First-principles data

B3LYP-D4/C-PCM with no outer waters gives aqueous [Cd(C2H3N3)(H2O)5]²⁺ (octahedral, singlet, ligand bound by 1 ring N, protonated at ring N; ligand, in any protonation state: 1,2,4-triazole) a bond length from Cd to the ligand's ring N of 2.265 Å, a shortest bond length from Cd to water of 2.349 Å and a longest bond length from Cd to water of 2.368 Å.

B3LYP-D4/C-PCM with no outer waters predicts that aqueous [Cd(C6H5N3)(H2O)5]²⁺ (octahedral, singlet, ligand bound by 1 ring N, protonated at ring N; ligand, in any protonation state: benzotriazole) has a bond length from Cd to the ligand's ring N of 2.292 Å, a shortest bond length from Cd to water of 2.340 Å and a longest bond length from Cd to water of 2.388 Å.